{"formula": "a-InGaZnO (In:Ga:Zn = 2:1:3)", "case": "mean spectrum of 8 random O atoms, defect-free, quenched sample 3, 1 eV broadening, energy scale calibrated to ZnO's measured peak", "xc": "r2SCAN with half a core hole", "remark": "such values missed their lab check; a learned potential made the glass", "onset of the O K-edge absorption (where the cross-section reaches 0.25 Mb) [eV]": 532.09, "centroid of the O K-edge absorption (over 528 to 548 eV) [eV]": 538.85, "peak energy of the O K-edge absorption (1st of 2 peaks) [eV]": 535.1, "peak energy of the O K-edge absorption (2nd of 2 peaks) [eV]": 537.8}
{"formula": "am-Ga2O3", "case": "Ga atom (neighbours O at 1.90, 1.93 and 1.99 Å; H at 1.51 Å; nearest metal Ga at 2.94 Å; 1.51 Å from the defect) at an O vacancy holding one H (charge +1; as H on metal; the missing O was bonded to 3 Ga; nearest metals Ga at 1.6 Å, Ga at 2.8 Å, Ga at 3.0 Å, Ga at 3.1 Å and Ga at 3.3 Å)", "xc": "HSE06 ΔSCF on r2SCAN geometries", "remark": "not checked against measurements; a learned potential made the glass; without the cell's charged background, about 0.2 eV higher per unit of positive charge", "core-level Ga 2p binding-energy shift (relative to its element's mean in the defect-free film) [eV]": 0.36}
{"formula": "Si(110) with a single fluorine atom chemisorbed on each first-layer silicon atom", "case": "etch step (*Si)(*SiF)SiF2 + F2(g) → (*Si)SiF3 + *SiF2 (F2 breaking the Si-Si chain bond; once the site has reacted with 1 F2), 1.25 nm² cell", "xc": "transition-state theory on RPBE//r2SCAN+rVV10", "remark": "r2SCAN+rVV10 missed its lab check on barriers; a lower path may exist; for an etchant aimed at that atom, though a free one may go elsewhere", "log10 of the rate of crossing the barrier in s⁻¹ (from the gas at 1 Torr, per free site, 25 °C)": -0.3, "log10 of the rate of crossing the barrier in s⁻¹ (from the gas at 1 Torr, per free site, 250 °C)": 1.3, "log10 of the rate of crossing the barrier in s⁻¹ (from the gas at 1 Torr, per free site, 600 °C)": 2.3}
{"formula": "the reaction Ni(tmeda)Cl2* + AlH2* → Ni(tmeda)Cl* + AlH2Cl* on Al-terminated Ni2Al3(10-11)", "case": "tmeda: tetramethylethylenediamine", "xc": "harmonic transition-state theory on RPBE//rev-vdW-DF2", "remark": "a lower path, on which other bonds change too, may exist", "log10 of the forward rate constant in s⁻¹ (200 °C, per site at unit coverages)": 6.4, "log10 of the forward rate constant in s⁻¹ (300 °C, per site at unit coverages)": 7.6, "log10 of the forward rate constant in s⁻¹ (400 °C, per site at unit coverages)": 8.4, "log10 of the backward rate constant in s⁻¹ (300 °C, per site at unit coverages)": 1.0}
{"formula": "gas-phase reaction SrCp2 + NH3 → SrCp(NH2) + CpH", "xc": "transition-state theory on PBE0-D3(BJ)//ωB97M-V", "remark": "not checked against measurements; the saddle lies below the separated products; the barrier from the reactants' complex may be much higher", "log10 of the rate per molecule in s⁻¹ under 100 Pa of the co-reactant (200 °C)": -8.0, "log10 of the rate per molecule in s⁻¹ under 100 Pa of the co-reactant (300 °C)": -5.0}
{"formula": "In-substituted wurtzite GaN (8.33% cation-site substitution)", "case": "(0001) film at 0% biaxial strain, one quasi-random Ga44In4N48 cell", "xc": "r2SCAN+rVV10", "mean in-plane stress (positive if tensile) [GPa]": -0.1}
{"formula": "In2O3 in the Ia-3 structure with 3.12% substitution of In by Te (9.5×10²⁰ cm⁻³)", "case": "periodic array of neutral dopants, site beside 6 O, at the undoped r2SCAN lattice, site symmetry 3, no spin-orbit coupling", "xc": "LAK on r2SCAN geometries", "remark": "the same calculation in HSE06 missed its lab check; another form is close in energy, and other methods may prefer it", "calculated change in the band gap on doping (between the host-like band edges) [eV]": 0.433}
{"formula": "intermediate in the gas-phase ligand metathesis W(CH3)Cl4 + Al(CH3)3 → W(CH3)2Cl3 + Al(CH3)2Cl", "case": "doublet, with both the old and the new bonds", "xc": "ωB97X-D3(BJ)", "W-Cl distance (bond that the reaction breaks) [Å]": 2.70, "W-Cl Mayer bond order (bond that the reaction breaks)": 0.38, "Al-C distance (bond that the reaction breaks) [Å]": 2.40, "Al-C Mayer bond order (bond that the reaction breaks)": 0.28, "W-C distance (bond that the reaction forms) [Å]": 2.15, "W-C Mayer bond order (bond that the reaction forms)": 0.97}
{"formula": "bixbyite diindium trioxide", "case": "lithium atom occupying an indium lattice site (Li_{In}), charge 0, C2 symmetry", "xc": "HSE06 at r2SCAN's lattice", "mean distance from Li to 4 O neighbours (for the defect's Li, 80-site cell, one k-point) [Å]": 2.103, "bond length O-O (at the defect, 80-site cell, one k-point) [Å]": 1.474}
{"formula": "rhodium thermal ALD on Rh(211), metal precursor [RhCl(CO)2]2, co-reactant NH3", "case": "doses: 10 Pa for 2 s then 100 Pa for 10 s, with 5 s purges", "xc": "a mean-field microkinetic model on r2SCAN+rVV10//rev-vdW-DF2 (worse than guessing on published processes)", "remark": "this model missed its lab check; every site acts as a step edge in the model; the model has no sink for the precursor's carbon, so any that stays limits growth; the slab's lower magnetic state isn't used; unlimited, CVD-like growth from an endless supply of gas", "net Rh growth per cycle (300 °C) [atoms/nm²]": 11, "net Rh growth per cycle (400 °C) [atoms/nm²]": 360}
{"formula": "reaction Ni(iPr-amd)2(g) + 4 SiH3Cl(g) → NiSi2(s) + 2 CH3CH(CH3)NCHCH3(g) + 2 SiCl2(g) + 2 CH3CN(g) + C2H2(g) + 8 H2(g)", "case": "iPr-amd: N,N'-diisopropylacetamidinate", "xc": "ωB97M(2) with measured sublimation enthalpies and rev-vdW-DF2's formation energy of the solid", "remark": "the same calculation in ωB97M-V missed its lab check", "reaction enthalpy at 298 K [eV]": 6.03}
{"formula": "a-SiO2 with 4.1 surface OH sites per nm²", "case": "band of the Si-O stretch of O bonded to Hf and Si (mixed with the bend of OH bonded to Si; 2 modes per cell) at the reacting site before the step O-H* + O-Hf(NEtMe)3* → (O)2Hf(NEtMe)2* + HNEtMe (earlier: Hf(NEtMe)4 binds at O-H and loses NEtMe as HNEtMe), 1.5 nm² cell", "xc": "rev-vdW-DF2", "remark": "not checked against measurements; one small patch, and a learned potential made the glass", "infrared intensity (per cell, field normal to the surface) [km/mol]": 240}
{"formula": "adsorbate-free InP(111)A in its (2×2) phase", "case": "reaction CBr4(g) → CBr3* + Br* (dissociative adsorption; CBr3 goes to the P atom and Br to the In atom) at two bonded surface atoms (bare In and bare P), 1.80 nm² cell", "xc": "transition-state theory on r2SCAN+rVV10", "remark": "this method missed its lab check on barriers; a spin crossing wasn't calculated", "log10 of the rate of crossing the barrier in s⁻¹ (from the gas at 1 Torr, per free site, 400 °C)": 3.6, "log10 of the rate of crossing the barrier in s⁻¹ (from the gas at 1 Torr, per free site, 550 °C)": 3.3, "log10 of the rate of crossing the barrier in s⁻¹ (from the gas at 1 Torr, per free site, 700 °C)": 3.2, "log10 of the rate constant of crossing the barrier in s⁻¹ (from the adsorbed state, 400 °C)": 11.1, "log10 of the rate constant of crossing the barrier in s⁻¹ (from the adsorbed state, 550 °C)": 11.4, "log10 of the rate constant of crossing the barrier in s⁻¹ (from the adsorbed state, 700 °C)": 11.7}
{"formula": "H/Si0.5Ge0.5(100)-(2×1) at a coverage of one H on each dimer atom", "case": "etch step (*Si)Ge(OH)3 + H2O(g) + H2O(g) → *SiH + Ge(OH)4(g) + H2O(g) (H2O breaking the last Ge-Si back bond, with a second H2O as the proton's relay; once the site has reacted with 2 H2O), at the Ge that starts bonded to O at 1.78, O at 1.79, O at 1.80 and Si at 2.40 Å, whose 2.40 Å bond breaks, 1.22 nm² cell", "xc": "RPBE//r2SCAN+rVV10", "remark": "not checked against measurements; one random arrangement of the alloy", "co-adsorption energy of both molecules before reaction (negative if bound) [eV]": -0.46}
{"formula": "gallium monophosphide", "sg": "F-43m, No. 216", "case": "Ga knock-on, bonded to 4 P, 144-atom cell at 0 K, kicked along [-1 1 0.2], 43° from pointing at a bonded neighbour, on a line that passes 0.5 Å from the Ga atom 3.8 Å ahead, one trajectory after a recoil of 13.1 eV", "xc": "r2SCAN", "remark": "not checked against measurements", "energy stored in the relaxed damage [eV]": 6.43}
{"formula": "gas-phase reaction TiHBr3 + H2 → TiH2Br2 + HBr", "xc": "r2SCAN-D4//ωB97X-D3(BJ)", "remark": "the same calculation in ωB97M-V missed its lab check on transition metals' reaction enthalpies", "reaction enthalpy at 298 K [kJ/mol]": 201.5}
{"formula": "amorphous HfO2 surface with OH at an areal density of 6.7 nm⁻²", "case": "surface O atom (bonded to H and Hf, and to Hf of the adsorbate; donating an H bond to O; 0.9 Å below the adsorbate-free surface's top heavy atom) beside the adsorbed product of the step O-H* + O-Hf(NEtMe)3* → (O)2Hf(NEtMe)2* + HNEtMe (earlier: Hf(NEtMe)4 binds at O-H and loses NEtMe as HNEtMe), coverage 0.84 per nm²", "xc": "r2SCAN+rVV10", "remark": "one small patch, and a learned potential made the glass; the product may have lower forms", "bond length O-H [Å]": 0.98, "bond length O-Hf [Å]": 2.18, "bond length O-Hf (to the adsorbate) [Å]": 2.09, "hydrogen-bond length from H to its acceptor (donated to O) [Å]": 1.85}
{"formula": "ZnMgO2", "sg": "Pmc2_1, No. 26", "case": "chlorine atom occupying an oxygen lattice site (Cl_{O}), an ordered alloy, on the 2a site with 2 Mg + 2 Zn neighbours at a mean 1.98 Å, in the growth that favours it most, with chemical potentials relative to the elements of -2.07 eV for Cl and -3.28 eV for O", "xc": "r2SCAN with HSE06 band edges + a hydrogenic model with r2SCAN's band mass", "remark": "the host itself is unstable; the chemical potentials are unsure; not converged with the cell's size; not checked against measurements", "formation energy with Fermi level at valence band top (charge 0) [eV]": 1.74}
{"formula": "dissociation of surface-bound SiCl3N(C(CH3)(NCH3))(CH3) into surface-bound N,N'-dimethylacetamidinate (Me-amd) and SiCl3 on Ni/Si-terminated NiSi(010) (axes b < a < c)", "case": "Me-amd: N,N'-dimethylacetamidinate", "xc": "optB88-vdW//rev-vdW-DF2", "remark": "not checked against measurements; a lower, chelated state may have been missed", "reaction energy (each species adsorbed separately) [eV]": -1.05}
{"formula": "gaseous Mo(CO)5(py)⁺", "case": "doublet, cation of: pentacarbonyl(pyridine)molybdenum", "xc": "ωB97X-D3(BJ)", "highest Hirshfeld spin population on one carbonyl ligand": 0.11, "Hirshfeld spin population on the pyridine ligand": 0.05}
{"formula": "second intermediate in the aqueous cleavage of the Si-O bond of Si(OH)3-OSn(OH)3 (a cluster model of a silicate of Sn) by HF", "case": "3 further explicit waters, etchant at 1 mol/L, associative path; at this point: adduct", "xc": "ωB97M-V/SMD//B3LYP-D4", "Si-O Wiberg bond order (bond to the leaving group)": 0.46, "intrinsic atomic orbital charge on the central Si [e]": 1.93, "intrinsic atomic orbital charge on the leaving O [e]": -0.85, "Si-F Wiberg bond order (new bond)": 0.51}
{"formula": "niobium interfacial diffusion at the coincidence-lattice interface of Cu(111) against Si3N4(0001) in its β phase", "case": "matched at 9:1 surface cells, rotated by 0°, Si3N4 strained by -0.3% and -0.3%", "xc": "PBEsol", "remark": "the same calculation in r2SCAN missed its lab check; an idealized interface", "energy of the substitutional Nb above the most stable state of Nb there [eV]": 0.12, "energy of the pair of substitutional Nb and a vacancy on Cu sites above the most stable state of Nb there [eV]": 0.00, "energy of the Nb interstitial or interstitialcy above the most stable state of Nb there [eV]": 0.47}
{"formula": "gallium monoarsenide", "case": "gallium-tellurium pair (Ga_{As}–Te_{As}), charge -1, atom: Ga with 4 Ga at 2.35 to 2.36 Å, part of the defect", "xc": "HSE06 ΔSCF on r2SCAN geometries", "remark": "such values missed their lab check, which had only other elements; one k-point can split like atoms by about 0.3 eV", "core-level Ga 2p binding-energy shift (relative to the perfect crystal) [eV]": -2.05}
{"formula": "a-InGaZnO (In:Ga:Zn = 3:1:1)", "case": "O atom (bonded to 4 In; 3.40 Å from the defect) at interstitial H (charge -1; as a hydroxyl; nearest metals Ga at 2.5 Å, In at 2.6 Å, In at 2.7 Å, Zn at 2.8 Å and In at 2.8 Å)", "xc": "r2SCAN", "remark": "such values missed their lab check; a learned potential made the glass; it may ionize in a larger cell; metals trap two of the electrons, and in HSE06 such forms are almost never as stable as charge +1", "quadrupole coupling C_Q of ¹⁷O [MHz]": -2.40, "field-gradient asymmetry η": 0.09}
{"formula": "BaF2 (111)", "case": "reaction Ba* + 2 F* + TMEDA(g) → Ba vacancy + BaF2(TMEDA)(g) (TMEDA = tetramethylethylenediamine) at a top Ba atom (originally bonded to 7 F), 1.48 nm² cell", "xc": "HSE06-D3(BJ)//r2SCAN+rVV10", "remark": "not checked against measurements", "overall reaction energy per atom removed [eV]": 4.67}
{"formula": "reactant complex of the gas-phase abstraction Mo((CH3)3CN)2(N(CH3)2)2 + OH → Mo((CH3)3CN)2(CH3NCH2)(N(CH3)2) + H2O", "case": "doublet", "xc": "r2SCAN-D4//ωB97X-D3(BJ)", "remark": "not checked against measurements", "enthalpy at 298 K relative to the separated reactants [kJ/mol]": -168.7}
{"formula": "H in place of one W atom 1.2 Å below the Si-terminated tetragonal WSi2(112) surface", "case": "H sits at the side of the vacancy, whose formation is included", "xc": "rev-vdW-DF2", "remark": "this method missed its lab check on pure metals; metastable, as the impurity lies lower away from the site", "substitution energy (H taken from gaseous ½ H2, W returned to solid W) [eV]": 2.57, "segregation energy (from the like site 5.1 Å deep, negative if this site is favored) [eV]": -0.71}
{"formula": "boron nitride", "sg": "F-43m, No. 216", "case": "nitrogen-on-boron antisite defect (N_{B}), net spin 1 μB at charge -1 and 0 μB at charge -2, in a metastable form at charge -1", "xc": "DD-r2SCAN", "remark": "such values missed their lab check", "relaxation energy (charge -1, from the geometry of charge -2) [eV]": 0.77, "Huang Rhys factor (charge -1, from the geometry of charge -2)": 9.1, "effective phonon energy (charge -1, along the -1/-2 configuration coordinate) [meV]": 76, "relaxation energy (charge -2, from the geometry of charge -1) [eV]": 0.95, "Huang Rhys factor (charge -2, from the geometry of charge -1)": 10, "effective phonon energy (charge -2, along the -1/-2 configuration coordinate) [meV]": 85}
{"formula": "CdF2 (111)", "case": "reaction Cd* + 2 F* + Zn(C2H5)2(g) → Cd vacancy + CdF(C2H5)(g) + ZnF(C2H5)(g) at a top Cd atom (originally bonded to 7 F), 1.50 nm² cell", "xc": "RPBE//r2SCAN+rVV10", "remark": "r2SCAN+rVV10 missed its lab check on which materials etch", "overall reaction energy per atom removed [eV]": 1.67}
{"formula": "an intermediate of the gas-phase ligand exchange PtH3F3 + SiH4 → PtH4F2 + SiH3F", "case": "triplet, whose only reacting bonds are the old Pt-F and the new Si-F", "xc": "ωB97M-V//ωB97X-D3(BJ)", "remark": "not checked against measurements; a species has a lower, rearranged form; strong spin-orbit coupling is left out", "enthalpy at 298 K relative to the separated reactants [kJ/mol]": -196.0}
{"formula": "(CH3)2NNH2* dissociation into N(CH3)2* and NH2* on Ru(0001) with 2.0 preadsorbed CH2CHCHCH2 per nm²", "case": "1.02 nm² cell", "xc": "RPBE//rev-vdW-DF2", "energy of the transition state less that on the clean surface, both relative to the gas [eV]": 0.67}
{"formula": "a free-standing (100) film of 8 cation layers cut from tetragonal (P42/nmc) Hf0.5Zr0.5O2", "case": "indexed on a 3.6 × 3.6 × 5.2 Å cell, Hf and Zr in alternate planes, with 3 NH3 taken up on each face per 37 Å² cell", "xc": "LDA on r2SCAN+rVV10 geometries", "remark": "not checked against measurements", "surface energy (mean of both faces, relative to the crystal and free NH3 at 0 K) [J/m²]": 0.03, "energy relative to the bulk monoclinic (P21/c) phase and free NH3 at 0 K [meV per cation]": 92.6, "energy of the crystal that it was cut from relative to the bulk monoclinic (P21/c) phase [meV per cation]": 84.5}